First-principles data

Task: estimate the DFT (r2SCAN) result for Ti10HgPbSb4 [I422, #97].
Answer: net spin moment 0.00 μB per atom

Task: estimate the DFT (r2SCAN) result for the L21 Cu2MnAl (110) surface.
Answer: γ_surf 1.58 J m-2